Formula, Case, Functional, Remark, "ΔE_seg for the most stable segregation site, bulk Mo substitutional reference (negative = attractive) [eV]"
Cu at the bcc Mo Σ9 (114)[11̄0] symmetric tilt GB, one solute atom per 0.84 nm², RPBE, the same calculation in r2SCAN missed its lab check, -0.87